tetragonal Si7C (space group P-4m2), at 10 gigapascals by DFT-HSE06 → calculated band gap 0.00 eV
zinc-blende BeS (space group F-43m) by r2SCAN+rVV10 → calculated band gap 3.54 eV [lab value: band gap = 5.5 eV]
monoclinic Mg2Zn4SSe2Te3 (space group Pm) by DFT-PBEsol (remark: doubtful) → hole mass (harmonic mean over directions) 0.270 m_e
monoclinic CdInGaSe2Te2 (space group C2), at 3 gigapascals by DFT-HSE06 → calculated smallest direct gap 1.886 eV
monoclinic Na4Zr2Se3S3 (space group Cm) by DFT-r2SCAN (remark: doubtful) → mean electron mass 0.98 electron masses
CaAg2GeS4 (space group I222) by PBEsol+D3(BJ) (remark: doubtful: it includes the strain energy of another functional's geometry) → energy of formation -0.76 eV per atom
Sr2MgLi (space group P4mm) by DFT-HSE06 → density of states within about 0.2 eV of the Fermi level 0.383 states/eV per atom, mean Fermi velocity 5.501 10⁵ m/s, shear modulus (Hill average) 10.47 GPa, Young's modulus (Hill average) 25.60 GPa, elastic constant C11 28.09 GPa, elastic constant C12 7.41 GPa
CsKSe (space group P4/nmm) by DSH → calculated smallest direct gap 3.945 eV
Nb2Ti3Ir (space group R-3m), on the lattice of Zr2Ti3Ir by DFT-HSE06 (remark: without LO-TO splitting) → top optical phonon 383 cm⁻¹
beta-Ca by DFT (LDA) → density of states within about 0.2 eV of the Fermi level 1.469 states/eV per atom, mean Fermi velocity 2.696 10⁵ m/s, energy relative to the fcc structure 8.07 meV/atom
rhombohedral In5As3Sb2 (space group R3m) by DFT-r2SCAN → volume 31.2 Å³ per atom
L10 MnPd, under uniaxial strain of +1% in the [001] direction by r2SCAN+SOC → net moment 0.00 μB per atom
Hf2Si (space group I4/mcm) by DFT-HSE06 → volume 18.7 Å³ per atom
tetragonal AgCu2SbTe4 (space group I-42m), at 4 gigapascals by DFT-r2SCAN → density of states within about 0.2 eV of the Fermi level 0.123 states/eV per atom
monoclinic Mg4Zn2S4TeSe (space group Cm), shear strain of +1.5% between the [001] and [010] directions by M06-HF → calculated smallest direct gap 7.861 eV
orthorhombic AsInO3 (space group Pna2_1) by DFT-PBEsol → lowest optical phonon at the zone centre (negative if imaginary) 66.11 cm⁻¹, mean electronic relative permittivity 5.159, long-wavelength refractive index (mean over directions) 2.271
RhIn2 (space group I4/mcm) by DFT-r2SCAN (remark: doubtful) → elastic constant C33 225.5 GPa, elastic constant C44 42.53 GPa, Drude plasma energy (mean over directions) 6.101 eV, Drude plasma energy (in the basal plane) 6.673 eV, Drude plasma energy (along c) 4.754 eV, resistivity times mean free path, ρλ (mean over directions) 11.45 10⁻¹⁶ Ω m²
monoclinic GaCl2Br (space group C2/m), at 6 gigapascals by PBEsol+D3(BJ) → volume 22.3 Å³ per atom
tetragonal Al3P2Sb (space group I-4m2), +2% equibiaxial strain in (001), other strain components zero by DFT (LDA) → energy relative to the unstrained cell 9.134 meV/atom, mean in-plane stress, positive in tension 3.194 GPa
MgHg2SSe2 (space group Immm) by LAK → density of states within about 0.2 eV of the Fermi level 0.240 states/eV per atom
rhombohedral CsZn2BO3Cl2 (space group R32), ε_biax = -0.5% in the (0001) plane by DFT-HSE06 (remark: without LO-TO splitting) → top optical phonon 1280 cm⁻¹
rhombohedral Zr3S2Se4 (space group R3) by HSE06+D3 → calculated smallest direct gap 1.902 eV
tetragonal Ti3In (space group I4/mmm), under uniaxial strain of -1% in the [001] direction by v2-sregTM → density of states within about 0.2 eV of the Fermi level 0.893 states/eV per atom, mean Fermi velocity 2.443 10⁵ m/s
hexagonal LuPdSi (space group P6_3/mmc) by PET-MAD-S 1.6 (machine-learned potential) → shear modulus (Hill average) 47.15 GPa, Young's modulus (Hill average) 122.5 GPa, elastic constant C11 227.8 GPa, elastic constant C12 102.5 GPa, elastic constant C13 84.11 GPa, elastic constant C33 83.05 GPa
cubic Ir2Si (space group Fm-3m) by DFT-PBEsol → bulk modulus 276 GPa
orthorhombic InGa4As2Sb3 (space group Imm2) by MACE-MPA-0+D3(BJ) (machine-learned potential) → lowest optical phonon at the zone centre (negative if imaginary) 41.07 cm⁻¹
Mg2SnGeAs4 (space group I-4) by PBEsol+D3(BJ) → calculated smallest direct gap 0.578 eV
orthorhombic HfNbTa2Ge2 (space group Cmcm), at 5 gigapascals by DFT-PBEsol → density of states within about 0.4 eV of the Fermi level 0.464 states/eV per atom
tetragonal TaAu (space group P4/nmm) by DFT (LDA) (remark: doubtful) → mean Fermi velocity 5.085 10⁵ m/s
BaGaSiF (space group P4/nmm) by PET-MAD-S 1.6 (machine-learned potential) → bulk modulus 52 GPa
monoclinic K3YLu2Te6 (space group C2/m) by WC (remark: doubtful: it includes the strain energy of another functional's geometry) → energy of formation -1.34 eV per atom
monoclinic LiVS3 (space group Cm) by r2SCAN+D3(BJ)-ATM → mean electron mass 1.55 electron masses